We ran HSE06 ΔSCF on r2SCAN+rVV10 geometries on an S atom (bonded to 2 H, and to Si of the surface) of intact adsorbed H2S on unpassivated silicon (100) in the p(2×2) tilted-dimer structure (adsorbed at a surface density of 0.85 × 10¹⁴ per cm²) (remark: its lab check passed, but had no case like this; at best metastable, as a reacted form is lower) and found that its S 2p3/2 binding energy (referenced to the vacuum level of the adsorbate-free surface, calibrated to one measured line) is 169.64 eV.